Compound	Symmetry	System	Functional	Remark	Surface formation energy [J m⁻²]
intermetallic CaPtAl2(010) surface	#63	-	PBE	-	0.85
barium titanium telluride (Ba3TiTe5)	#44	(010) surface plane	r²SCAN+rVV10	-	0.47
intermetallic La2Tl(11-20) surface	#194	-	PBE	-	0.69
barium ruthenium oxide (BaRuO5)	#155	(10-14) surface plane	r²SCAN+rVV10	may be polar	0.47
intermetallic Y2NiRu(111) surface	#225	another cut	r²SCAN	-	1.54
BaPdH	Cmcm	(111) surface, another cut	r²SCAN	-	0.83
intermetallic LaPd3Ga2(10-11) surface	#191	-	r²SCAN	-	1.21
lanthanum copper carbide (LaCuC)	#12	(11-2) surface plane	r²SCAN	-	0.79